Simulation summary

| crystal | symmetry | case | functional | result |
|---|---|---|---|---|
| (100)-oriented TaPd2Cu surface | I4/mmm, no. 139 | 5.8 Å film | GGA-PBEsol | density of electronic states g(E) within roughly 0.2 eV on either side of the Fermi level 1.172 states/eV per atom |
| Ta2NbIn2S6 | C2, no. 5 | P_S, 1 in 18 | GGA-PBEsol | unit-cell edge length a 9.964 Å; b 5.754 Å; cell parameter along the c axis 8.538 Å; mean dopant-site bond length (CN = 3) 2.492 Å; relative variation of the volume per atom 0.420 % |